formula; symmetry; theory; remark; result; measured
cinnabar-type HgTe; -; HSE06 hybrid DFT; -; calculated minimum vertical gap between the valence and conduction bands 1.19 eV; HgTe (F-43m): band gap 0.0 eV (300 K)
1T-ZrSe₂; -; optB86b-vdW; -; mean atomic volume 25.1 Å³ per atom; -
Li₂CeSe₃; Cmmm, orthorhombic; r²SCAN+rVV10; -; "theoretical density 4.39 g/cm³; formation energy ΔEcp relative to the most competing phases 63 meV per atom; cohesive energy (E_coh) 4.22 eV per atom"; -
double perovskite Cs₂NaBiF₆; -; HSEsol; -; calculated electronic band gap 6.34 eV; -
Fe₃B₂; Cmmm, orthorhombic; r2SCAN meta-GGA; -; calculated electronic band gap 0.00 eV; -
Ti₁₀Os₄P; I4/m, tetragonal; the learned potential PET-MAD, at its own relaxed structure and not DFT's; -; "volume V after geometry optimisation with a machine-learned force field 15.39 Å³ per atom; formation energy from a machine learning potential at its own optimized geometries -0.564 eV per atom; ML-potential decomposition energy (negative if stable, all structures relaxed with the same potential) 175 meV per atom"; -
NiRhO₃; R3̄, rhombohedral; r2SCAN meta-GGA; -; energy by which FM order is favored over the best competing order 71.4 meV per magnetic atom; -
Ta5Ge3; I4/mcm; r2SCAN meta-GGA; -; "modulus of rigidity (G) 108 GPa; modulus of elasticity in tension 277 GPa"; -
Rb₃TmS₃; C2/m, monoclinic; HSE06 hybrid DFT; 4f levels left out; calculated electronic band gap 3.48 eV; -
Cs₂NaTaTe₄; C2, monoclinic; r²SCAN+rVV10; -; calculated electronic band gap 1.67 eV; -
Zr₅Nb₁₁N₄; P4mm, tetragonal; r2SCAN meta-GGA; -; formation enthalpy -0.75 eV per atom; -
La(CN₂)Br; P2₁/m, monoclinic; r2SCAN meta-GGA; -; net spin moment 0.00 Bohr magnetons per atom; -
ZrFe3CoP2; Amm2; r2SCAN meta-GGA; -; "theoretical density 7.15 g/cm³; cohesive energy (E_coh) 5.11 eV per atom; DOS at EF 0.46 per eV per atom"; -
InZr₂F₉; P3̄m1, trigonal; DFT (PBE); -; "theoretical density 2.85 g/cm³; formation energy ΔEcp relative to the most competing phases -4 meV per atom; cohesive energy (E_coh) 5.48 eV per atom"; -
CeTc₄P₂; Cmmm, orthorhombic; DFT (PBE); -; formation enthalpy -0.73 eV per atom; -
NaVN2; R-3m; DFT (PBE); -; "theoretical density 4.07 g/cm³; formation energy ΔEcp relative to the most competing phases 184 meV per atom; cohesive energy (E_coh) 4.80 eV per atom; DOS at EF 0.02 per eV per atom"; -